First-principles data

1. InZn2AgS4 (Pmn21): DFT-r2SCAN net magnetic moment 0.0 μB/atom
2. bismuth chromite (Pnma): r²SCAN+U density 8.80 g/cm³, energy above competing phases 20 meV/atom; vs expt.: BiCrO3 (perovskite, C2/c): density 8.715 g/cm³ (from unit-cell volume)